Calculated properties

| Crystal | System | Functional | Remark | Result |
|---|---|---|---|---|
| bare tetragonal SrTiO3(001), TiO2-ended | ordered monolayer of the phosphonic acid C18H39O3P (R-PO(OH)2 → RPO3H* + H*, R = octadecyl, H* on a surface anion), 3.3 molecules per nm², 1 per cell | BEEF-vdW on rev-vdW-DF2 geometries | this kind of calculation missed its lab check; such changes were mostly too negative | work function shift ΔΦ on coating (vacuum-level step, excluding band bending) -0.83 eV |
| TiO2 (anatase, (101) surface, no adsorbates) | ordered monolayer of the carboxylic acid C8H8O2 (R-COOH → RCOO* + H*, R = benzyl, H* on a surface anion), areal density 2.58 nm⁻², 1-molecule supercell | BEEF-vdW on rev-vdW-DF2 geometries | this kind of calculation missed its lab check; such changes were mostly too negative | work function shift ΔΦ on coating (vacuum-level step, excluding band bending) -1.23 eV |
| bare Al(111) surface | ordered monolayer of the amine C8H19N (R-NH2 → RNH2*, R = octyl), areal density 3.63 nm⁻², 1-molecule supercell | BEEF-vdW on rev-vdW-DF2 geometries | this kind of calculation missed its lab check; such changes were mostly too negative; a thicker slab binds a little more weakly | ΔWF upon coating -2.44 eV |
| clean GaN(10-10) surface | ordered monolayer of the phosphonic acid C11H25O4P (R-PO(OH)2 → RPO3H* + H*, R = 11-hydroxyundecyl, H* on a surface anion), areal density 2.43 nm⁻², 2-molecule supercell | r2SCAN+rVV10 on rev-vdW-DF2 geometries | this kind of calculation missed its lab check; such changes were mostly too negative; protons moved, so the layer isn't quite the equation's product | work function shift ΔΦ on coating (vacuum-level step, excluding band bending) 1.88 eV |
| bare Ir(111) | ordered monolayer of the alkyne C12H5F17 (R-C≡CH → RCC* + ½ H2, R = 1H,1H,2H,2H-perfluorodecyl), 3.14 molecules per nm², 2 per cell | optB88-vdW on rev-vdW-DF2 geometries | this kind of calculation missed its lab check; such changes were mostly too negative; noisy by about 0.05 eV | ΔWF upon coating -0.43 eV |
| clean ZrN(100) surface | ordered monolayer of the thiol C6H6S (R-SH → RS* + ½ H2, R = phenyl), areal density 4.77 nm⁻², 2-molecule supercell | optB88-vdW on rev-vdW-DF2 geometries | this kind of calculation missed its lab check; such changes were mostly too negative; noisy by about 0.05 eV | ΔWF upon coating 0.94 eV |
| bare Rh(111) | ordered monolayer of the amine C10H6F17N (R-NH2 → RNH2*, R = 1H,1H,2H,2H-perfluorodecyl), 3.22 molecules per nm², 2 per cell | BEEF-vdW on rev-vdW-DF2 geometries | this kind of calculation missed its lab check; such changes were mostly too negative | ΔWF upon coating -0.97 eV |
| bare WC(0001), ending in W | ordered monolayer of the thiol C12H26S (R-SH → RS* + ½ H2, R = dodecyl), areal density 3.9 nm⁻², 2-molecule supercell | BEEF-vdW on rev-vdW-DF2 geometries | this kind of calculation missed its lab check; such changes were mostly too negative | ΔWF upon coating -2.09 eV |
| bare Cu(110) | ordered monolayer of the amine C10H6F17N (R-NH2 → RNH2*, R = 1H,1H,2H,2H-perfluorodecyl), 2.79 molecules per nm², 1 per cell | BEEF-vdW on rev-vdW-DF2 geometries | this kind of calculation missed its lab check; such changes were mostly too negative; a thicker slab binds a little more weakly | ΔWF upon coating -0.94 eV |
| bare ZnO(10-10) in the wurtzite structure | ordered monolayer of the carboxylic acid C13H10O2 (R-COOH → RCOO* + H*, R = biphenyl-4-yl, H* on a surface anion), areal density 2.98 nm⁻², 1-molecule supercell | BEEF-vdW on rev-vdW-DF2 geometries | this kind of calculation missed its lab check; such changes were mostly too negative | work function shift ΔΦ on coating (vacuum-level step, excluding band bending) -1.02 eV |
| bare Re(0001) surface | ordered monolayer of the thiol C8H18S (R-SH → RS* + ½ H2, R = octyl), areal density 3.81 nm⁻², 1-molecule supercell | rev-vdW-DF2 | this kind of calculation missed its lab check; such changes were mostly too negative | ΔWF upon coating -1.66 eV |
| bare Pt(111) surface | ordered monolayer of the carboxylic acid C7H5F9O2 (R-COOH → RCOO* + ½ H2, R = 1H,1H,2H,2H-perfluorohexyl), areal density 2.5 nm⁻², 1-molecule supercell | rev-vdW-DF2 | this kind of calculation missed its lab check; such changes were mostly too negative | ΔWF upon coating -0.17 eV |